Computed values

According to r²SCAN+rVV10, a (010) slab of MoRhP (space group Pnma) (film 7.8 angstroms in thickness) has a DOS within ~0.2 eV of E<sub>F</sub> of 0.920 states/eV per atom.
At the LDA level, a Ge substitutional on S (Ge<sub>S</sub>) (site 1 of 3) in 6H-ZnS (1/24 substitution) (remark: doubtful: it includes the strain energy of another functional's geometry) shows a substitution energy E<sub>sub</sub> of 4.27 eV.
According to r²SCAN, a Pb substitutional on Bi (Pb<sub>Bi</sub>) in TlCu<sub>2</sub>BiCl<sub>6</sub> (space group R-3) (1/4 substitution) has a computed maximum gap around the Fermi energy of 2.137 eV and a computed HOMO-LUMO energy gap ΔE<sub>HL</sub> of 0.000 eV.
According to PET-OMat-S (machine-learned potential), a (10-10) slab of PtNi<sub>3</sub> (space group R-3m) (film 6.0 angstroms in thickness) has a γ<sub>surf</sub> of 2.10 J m⁻².
According to r²SCAN, the (100) surface of V3Mo4 (space group I4/mmm) (6.1 Å film) has an electron work function of 3.96 eV.
At the r²SCAN+D3(BJ) level, a Sb substitutional on S (Sb<sub>S</sub>) (site 2 of 6) in ZrSnPtS<sub>6</sub> (space group P3m1) (1/24 substitution) shows a lattice constant a of 3.626 Å, a unit-cell edge length c of 17.16 Å, a mean distance between the dopant and its 3 nearest neighbours of 2.891 Å and an atomic volume change ΔΩ/Ω<sub>0</sub> of 1.585 %.
According to PET-MAD-S 1.6 (machine-learned potential), neutral antisite Te on the Se sublattice (Te<sub>Se</sub>) (site 2 of 4) in a sheet of Hf<sub>2</sub>PtSe<sub>4</sub>Te<sub>2</sub> (27-atom supercell, referenced to the pure elements) has a formation energy of 0.62 eV.
According to GGA-PBEsol, a (001) slab of Pd<sub>2</sub>Ag<sub>5</sub> (space group C2/c) (film 11.0 angstroms in thickness) has an electron work function of 4.46 eV.
At the r²SCAN level, a (010) slab of Fe<sub>5</sub>As (space group Cmmm) (film 5.9 angstroms in thickness) shows a net magnetic moment μ of 2.46 μB per atom.
At the r²SCAN+rVV10 level, La<sub>2</sub>SnO<sub>5</sub> (space group Pbam) shows a computed smallest direct gap of 2.846 eV.
At the LDA level, Mg substituting for Zr (site 1 of 4) in Zr5Te6 (space group P-3m1) (1 in 15) shows a DOS within ~0.4 eV of E<sub>F</sub> of 0.715 states/eV per atom.
According to HSE, a (11-20) slab of Au<sub>2</sub>AgCuIn (space group R3m) (film 8.9 angstroms in thickness) (remark: doubtful) has a DOS within ~0.2 eV of E<sub>F</sub> of 0.272 states/eV per atom.